We ran RPBE//rev-vdW-DF2 on the splitting of adsorbed SiHN(C(CH₃)(NCH₃))(CH₃) into surface-bound SiH and N,N'-dimethylacetamidinate fragments on the (10-11) face of ruthenium (Me-amd: N,N'-dimethylacetamidinate) (remark: not checked against measurements) and found that its reaction energy for separately adsorbed reactants and products is -0.62 eV.

We ran r2SCAN+rVV10//rev-vdW-DF2 on the reaction MoH2Cp2* → MoHCp2* + H* on Mo(111) (remark: this method puts whole depositions too far uphill) and found that its reaction energy for separately adsorbed reactants and products is -1.62 eV.